DFT results

| Compound | Case | Method | Remark | ETS − EIS without zero-point energy [eV] |
|---|---|---|---|---|
| F out-diffusion at Al-terminated RuAl(100) | surface coverage of 9.8 F atoms per nm², 7 per supercell, most weakly adsorbed atom going from its most favorable site no deeper than 2.15 Å to its most favorable surface site, the rest left on the surface | r2SCAN+rVV10 on rescaled rev-vdW-DF2 geometries | not checked against measurements; the saddle leads to a state with another adatom moved; not the effective barrier, as the route passes a lower minimum that would trap the atom | 0.07 |
| outward diffusion of B at the Si-terminated C49-TiSi2(021) surface | axes a < c < b, 1.2 B atoms/nm², from its most stable site up to 2.37 Å deep to that on the surface | r2SCAN+rVV10 on rescaled rev-vdW-DF2 geometries | not checked against measurements; the real surface would probably be partly covered by its own adatoms; metastable, as a structure with a displaced host atom lies lower; the saddle leads to a state with a displaced host atom; not the effective barrier, as the route passes a lower minimum that would trap the atom | 0.24 |
| outward diffusion of Cl at the Si-terminated PtSi(011) surface | axes b < a < c, 1.3 Cl atoms/nm², from its most stable site 2.37 to 4.73 Å deep to that on the surface | RPBE on rescaled rev-vdW-DF2 geometries | not checked against measurements; metastable, as a structure with a displaced host atom lies lower; the saddle leads to a state with a displaced host atom; not the effective barrier, as the route passes a lower minimum that would trap the atom | 0.13 |
| outward diffusion of oxygen at the Ru/Si-terminated CsCl-type RuSi(110) surface | most weakly bound atom of a 9.6 atoms/nm² O adlayer (7 per cell), the rest remaining adsorbed, from its most stable site at a depth of 2.15–4.3 Å to its most stable subsurface site within 2.15 Å of the surface | RPBE on rescaled rev-vdW-DF2 geometries | not checked against measurements; the layer reconstructs the surface, and other reconstructions may be lower; a whole plane shifted sideways, so it may depend on the slab's size; the saddle leads to a state with another adatom moved; not the effective barrier, as the route passes a lower minimum that would trap the atom | 0.54 |
| outward diffusion of O at the Ni-terminated δ-Ni2Si(100) surface | axes b < a < c, 1.9 O atoms/nm², from its most stable site 2.15 to 4.3 Å deep to that up to 2.15 Å deep | RPBE on rescaled rev-vdW-DF2 geometries | not checked against measurements; a lower route may have been missed; not the effective barrier, as the route passes a lower minimum that would trap the atom | 1.03 |
| O outdiffusion at θ-CuAl2(001) (Al termination) | most weakly bound atom of a 5.5 atoms/nm² O adlayer (4 per cell), the rest remaining adsorbed, from its most stable site at a depth of 2.15–5 Å to its most stable subsurface site within 2.15 Å of the surface | RPBE on rescaled rev-vdW-DF2 geometries | not checked against measurements; not the effective barrier, as the route passes a lower minimum that would trap the atom | 1.28 |
| near-surface C migration away from the bulk at stepped Ru(10-15) | 1.0 C atoms/nm², from the most stable subsurface site within 2.15 Å of the surface to the most stable surface site | RPBE on rescaled rev-vdW-DF2 geometries | not checked against measurements; a lower route may have been missed; not the effective barrier, as the route passes a lower minimum that would trap the atom | 0.09 |